A Se atom (bonded to 3 W at 2.49 to 2.54 Å; 3.1 Å from the defect's centre; 1.7 Å into the monolayer WSe2 from the interface) at a Se vacancy (charge 0; 1.6 Å into the monolayer WSe2 from the interface) in a stack of amorphous HfO2/monolayer WSe2 stack was studied in HSE06 on HSE06+D3(BJ) geometries (remark: one small model of the interface), where its intrinsic-atomic-orbital (IAO) charge of Se (ground state) equals -0.12 e. Within r2SCAN on r2SCAN+rVV10 geometries, a C atom (in C8H10O2Ru; bonded to 3 C and Ru; one of 2 alike) of the adsorbed product of the step Ru(dmbd)(CO)3 → Ru(dmbd)(CO)2* + CO* (dmbd = 2,3-dimethylbutadiene) on bare Ta(110) (coverage 0.81 per nm²) (remark: the product may have lower forms; a charge-transfer final state, so the main line may lie higher) is found to have a Bader charge of C (with the core hole, counting its charge) of -1.20 e and an adsorbate's gain of Bader electrons with the core hole (which overstates the charge transfer) of 0.83.